Simulation summary

Compound & Theory & log₁₀ of the island density N in cm⁻² & Proportion of seed left uncovered after 1 monolayers [%] \\
\hline
Cu deposited at 289 K and 0.001 ML/s on Pd(100) under −2% strain & PBE barriers and bonds in kinetic Monte Carlo & 12.84 & 0.644 \\
Pd(100) exposed to Au at a flux of 0.05 ML/s at 320 K & PBE barriers and bonds in kinetic Monte Carlo & 12.65 & 3.57 \\
Pd on Rh(100), at 650 K and 30 ML/s & PBE barriers and bonds in kinetic Monte Carlo & 12.29 & 2.50 \\
Cu on Cu(100), at 380 K and 1.5 ML/s & PBE barriers and bonds in kinetic Monte Carlo & 12.73 & 8.64 \\
aluminum homoepitaxy on the (100) surface at a growth temperature of 230 K and a growth rate of 100 ML/s & PBE barriers and bonds in kinetic Monte Carlo & 13.44 & 15.1 \\
silver homoepitaxy on the (100) surface at a growth temperature of 345 K and a growth rate of 100 ML/s & PBE barriers and bonds in kinetic Monte Carlo & 12.95 & 9.58 \\
palladium homoepitaxy on the (100) surface at a growth temperature of 345 K and a growth rate of 0.001 ML/s & PBE barriers and bonds in kinetic Monte Carlo & 12.52 & 15.4 \\
Pd(100) exposed to Ag at a flux of 0.5 ML/s at 285 K & PBE barriers and bonds in kinetic Monte Carlo & 12.83 & 13.2 \\
Rh(100) exposed to Cu at a flux of 0.05 ML/s at 410 K & PBE barriers and bonds in kinetic Monte Carlo & 12.04 & 8.71 \\